With HSE, we obtain for a neutral Se-on-Mo antisite defect in MoSe$_4$W (R3m) (24-atom cell, from the pure elements) (remark: doubtful: it includes the strain energy of another functional's geometry) an E$_f$ of 5.93 eV.

Calculations on the (100) facet of Cd$_6$S$_5$Te (C2) (12.6 Å film) with r²SCAN yield an ionization potential of 5.94 eV.

With GGA-PBEsol, we obtain for an In-on-Ge substitution (next to 1 Al and 3 Ge) in AlGeP (P3m1) (1 in 8) an energy of substitution of 1.12 eV.

Calculations on a Pb-on-Mo substitution (site 2 of 4) in Mo$_5$W$_3$ (P4mm) (1 in 20) with r²SCAN yield an energy of substitution of 2.66 eV.

Calculations on CHf$_2$Se (R3m) with PET-OMAD-S (machine-learned potential) (remark: without LO-TO splitting) yield a highest Γ-point phonon frequency of 558 1/cm.

With HSE, we obtain for Hf substituting for Ti in cubic TiS2 (Fd-3m) (1 in 16) (remark: doubtful: it includes the strain energy of another functional's geometry) an energy of substitution of -0.84 eV.

With PET-OMat-S (machine-learned potential), we obtain for Hf$_2$Ni$_2$Zn$_3$ (C2/m) a formation energy of -0.38 eV per atom.

With r²SCAN, we obtain for the (11-20) surface of BaSrBiAt (R3m) (10.0 Å film) a γ$_{surf}$ of 0.49 J m⁻².